First-principles data

isolated neutral Sr–Cs atom pair, lowest state found, a positive value means Cs is the positive end of the dipole by scalar-relativistic r²SCAN -> net electric dipole at a pair distance of 3.75 Å 6.41 D, net electric dipole at a pair distance of 4 Å 2.76 D, net electric dipole at a pair distance of 4.4 Å 3.29 D
gas-phase dissociation RhMeCl2 → RhCl2 + CH3 by r²SCAN-D4//ωB97X-D3(BJ) (remark: not checked against measurements; a ground state's spin is unsure) -> bond strength (BDE, 0 K) 2.12 eV
antipolar Pbca phase of Hf₀.₅Zr₀.₅O₂ with Ca and Nb substituted on 6.25% and 12.5% of the cation sites, respectively, fully relaxed Hf₁₃Zr₁₃Nb₄Ca₂O₆₄ supercell, one special quasi-random structure by r²SCAN+rVV10 (remark: not checked against measurements) -> min(apc, bpc, cpc) 5.007 angstrom, intermediate pseudo-cubic cell parameter 5.070 angstrom, pseudocubic long-axis length 5.240 angstrom
reaction 2 Ni(CH2CHCH2)2(g) + 6 Al(CH3)2Cl(g) → Ni2Al3(s) + 3 Al(CH3)Cl2(g) + 21/2 C2H2(g) + 13 H2(g) by r²SCAN+rVV10//rev-vdW-DF2 (remark: this method missed its lab check, putting depositions too far uphill) -> reaction energy (electronic) 26.28 eV, reaction free energy at 200 °C with each gas at 1 bar 12.48 eV, reaction free energy at 300 °C with each gas at 1 bar 10.22 eV, reaction free energy at 400 °C with each gas at 1 bar 7.91 eV
amorphous Ta₂O₅ surface with 4.7 OH groups per nm², band of the torsion of OH bonded to Ta (mixed with the Ta-O stretch of OH bonded to Ta; one mode per cell), simulation cell of 1.3 nm² by GGA-PBEsol (remark: such values missed their lab check in r2SCAN+rVV10; one small patch, and a learned potential made the glass) -> harmonic vibrational wavenumber ν̃ 813 cm-1
surface reaction NiI₂_ads → NiI_ads + I_ads on NiSi(111), Ni/Si termination by rev-vdW-DF2 (remark: this method missed its lab check) -> activation barrier relative to the adsorbed reactant 0.07 eV
HfZrO4 (space group Pc), vacancy of Hf, polar orthorhombic phase, Hf and Zr in alternate (001) planes, charge -1, spin 1/2, about C1 symmetry, nucleus: Zr with 7 O at 2.04 to 2.29 Å, 5.12 Å from the atom with the most spin by PBEsol on HSE06 geometries (remark: the state is in doubt; the isotropic part lacks core polarization) -> axial hyperfine parameter b of ⁹¹Zr (defined by A∥ = a + 2b) -0.09 MHz
clean (110) surface of RuAl, O atom (in C4H10AlO; bonded to C and Al, and to Al of the surface) of reacted AlMe2(OiPr) (split into C4H10AlO (on Al and Ru) and CH3 (on Ru)), coverage 1.00 × 10¹⁴ cm⁻² by r²SCAN ΔSCF on r²SCAN+rVV10 geometries (remark: not checked against measurements; other products may be lower) -> core-level O 1s binding-energy shift (relative to O bonded to C and Al in gaseous AlMe2(OiPr), after adding the adsorbate-free surface's work function) -0.55 eV, initial-state part of the O 1s shift (relative to O bonded to C and Al in gaseous AlMe2(OiPr), after adding the adsorbate-free surface's work function) 1.98 eV, final-state (screening) part of the O 1s shift (relative to O bonded to C and Al in gaseous AlMe2(OiPr), after adding the adsorbate-free surface's work function) -2.53 eV
Cl_ad on the Co/Si-terminated (100) facet of CoSi by r²SCAN+rVV10//rev-vdW-DF2 (remark: the same calculation in rev-vdW-DF2 missed its lab check on binding energies; the slab's lower magnetic state isn't used) -> ΔG of adsorption at 200 °C and a pressure of 10 Pa, harmonic adsorbate model -2.55 eV, ΔG of adsorption at 300 °C and a pressure of 10 Pa, harmonic adsorbate model -2.35 eV, ΔG of adsorption at 400 °C and a pressure of 10 Pa, harmonic adsorbate model -2.15 eV
amorphous In-Ga-Zn-O (In:Ga:Zn = 3:2:1), O atom (bonded to 1 In and 2 Ga; 3.60 Å from the defect) at an O vacancy (charge +2; the missing O was bonded to 2 In and 1 Ga; nearest metals In at 2.0 Å, In at 2.4 Å, Ga at 2.6 Å, Ga at 3.0 Å and Ga at 3.4 Å) by r2SCAN meta-GGA (remark: such values missed their lab check; a learned potential made the glass) -> ¹⁷O QCC (C_Q) 5.94 MHz, EFG asymmetry parameter η 0.18
single N-for-O substitution in amorphous-phase InGaZnO₄, n-type limit (EF at the CBM), chemical potentials set by ½N₂ and ½O₂, original first shell of the O site: Ga at 1.82 Å, In at 2.10 and 2.11 Å by HSE06 hybrid DFT (remark: a learned potential made the glass; not checked against measurements, and a related check on crystals missed; a single hole may be bound too weakly; one site in one model) -> energy required to form the defect in charge state 0 4.50 eV
gas-phase ion-pair formation e⁻ + CoCl2(PMe3) → CoCl2⁻ + PMe3⁺ + e⁻ by PBE0-D3(BJ)//ωB97X-D3(BJ) (remark: not checked against measurements) -> 0 K thermochemical threshold energy 6.60 eV
(0001) surface of ruthenium with one adatom, reaction Ru* + Hhfac(g) → Ru(hfac)(g) + 0.5 H2(g) at the added Ru atom (originally bonded to 3 Ru), cell area 1.57 nm² by r²SCAN+rVV10 (remark: not checked against measurements; another spin state is close in energy) -> overall reaction energy per removed atom 3.12 eV
am-In₂O₃, O atom (bonded to 3 In at 2.06 to 2.16 Å), quenched sample no. 3, free of defects by r2SCAN meta-GGA (remark: such values missed their lab check; a learned potential made the glass) -> ¹⁷O QCC (C_Q) -5.02 MHz, EFG asymmetry parameter η 0.87
bond scission of adsorbed MoOCl that gives MoO* and Cl* on molybdenum (111) by rev-vdW-DF2 -> length of the breaking Mo-Cl bond in the transition state 3.17 angstrom, magnitude of the TS imaginary frequency with the slab atoms held fixed 67 cm-1, net QTAIM charge on the adsorbate in the transition state -1.16 e, ZPE correction to Ea,fwd -0.02 eV
amorphous Al2O3 with 7.2 OH per nm², reaction Si3H8 → SiH(SiH3)2* + H*, 1.11 nm² cell by optB88-vdW//r²SCAN+rVV10 (remark: r2SCAN+rVV10 missed its lab check on barriers; a higher saddle may lie on the way; includes a surface proton's move; one patch of a glass that a learned potential made; the slab has a lower form) -> activation energy Ea referenced to the adsorbed state 1.57 eV
F-43m phase of SiGe with Bi-for-Si substitution at 6.25% of the Si positions (doping level 1.5×10²¹ cm⁻³), atomically ordered alloy, neutral dopants on a regular lattice, r2SCAN cell of the dopant-free crystal, SOC off by TASK on r²SCAN geometries (remark: not checked against measurements) -> change in VBM energy due to doping, with the host atom cores as reference -0.042 eV, spectral weight retained by the valence band edge 96 %, Bi character at the top of the valence band 5.8 %, CBM energy of the doped crystal relative to the pristine CBM, after alignment at the host cores -0.182 eV, CBM spectral weight 83 %, percentage contribution of bismuth to the conduction band minimum (CBM) 10 %
the gas-phase dissociative ionization e⁻ + ZnMe2(NH3) → ZnMe2 + NH3⁺ + 2 e⁻ by CCSD(T)//ωB97X-D3(BJ) (remark: not checked against measurements) -> 0 K thermochemical threshold energy 10.43 eV
monolayer of SnS₂ stacked on an identically oriented ZrS₂ monolayer in the AbC BcA arrangement, stacking notation starts at the bottom, capitals mark anions, common in-plane lattice imposed on the layers by optB86b-vdW (remark: not checked against measurements) -> potential step (top vacuum minus bottom vacuum) -65.4 mV, wavenumber of the rigid-layer shear mode 14.8 cm-1, interlayer breathing mode of rigid layers 35.8 cm-1
second intermediate in the aqueous cleavage of the Si-N bond of Si(NH2)2(OH)-NHSiH3 (a cluster model of silicon nitride) by OH⁻ with N(CH3)4⁺, 3 further explicit waters, etchant at 1 mol/L, its parts already together, associative path; at this point: adduct by B3LYP-D4/C-PCM -> r(Si–N_leaving) 2.084 angstrom
aluminum-doped HfO₂ in the polar Pca2_1 phase, Al on 6.25% of cation sites with compensating V_O on 1.56% of O sites, (001)-oriented film at +2% biaxial strain, single Hf₃₀Al₂O₆₃ special quasirandom structure by r²SCAN+rVV10 -> volume per cation 33.81 Å3, average polar anion displacement relative to the fluorite structure 0.216 angstrom, in-plane film stress, averaged over the two in-plane directions (tensile > 0) 7.7 GPa
Si(111) capped by a monolayer of H, one on each topmost Si, etch step (*Si)3SiH + H2O(g) → (*Si)3Si(OH) + H2(g) (H2O replacing H), cell area 1.15 nm² by HSE06-D3(BJ)//r²SCAN+rVV10 (remark: r2SCAN+rVV10 missed its lab check on barriers) -> activation energy Ea, referenced to the adsorbed state 1.60 eV, energy of the TS referenced to the separated reactants 1.47 eV, Ea,rev (from the adsorbed products) 2.00 eV, overall activation energy with desorption included, taken as the largest climb from any state to a later one 1.60 eV
a-Si:H supercell of composition H₁₂Si₁₀₈ (hydrogen atomic fraction 10%), reaction Si-Si + H2 → Si-H + H-Si of one molecule with one Si-Si bond, for the bond that gave the lowest TS in the search by PBE0-D3(BJ) on r²SCAN+rVV10 geometries (remark: barely checked against measurements; a learned potential made the glass; probably about 0.2 eV too low, to judge by coupled cluster on molecules) -> reaction barrier measured from the molecule's most stable state beside the bond 0.79 eV
gas-phase dissociative ionization e⁻ + iPrOH → iPr⁺ + OH + 2 e⁻, parent molecule: isopropanol by r²SCAN-D4//ωB97X-D3(BJ) -> 0 K thermochemical threshold energy 11.13 eV